- Sc4CrCuC4 (Cm): r2SCAN meta-GGA (remark: doubtful: the average over energy may be far from the value at the Fermi level itself, and can even change the other way) density of states within about 0.4 eV of the Fermi level 0.399 states/eV per atom